Task: estimate the DD-r2SCANH result for TlHF2 [R-3m] (uniaxially strained by -0.5% along [0001]).
Answer: computed bandgap energy 6.8 eV

Q: What does WC give for AlRuGa [Cmcm] (remark: doubtful: the average over energy may be far from the value at the Fermi level itself, and can even change the other way)?
A: The mean density of states in a window of roughly ±0.2 eV centred on E_F is 0.227 states/eV per atom.

Q: What does vdW-DF3-opt1 give for Ti3Ga5 [Pmmm]?
A: The cell volume per atom is 15 Å^3/atom.

Task: estimate the PBEsol result for RbNaTl2Si2 [P4mm].
Answer: computed bandgap energy 0.0 eV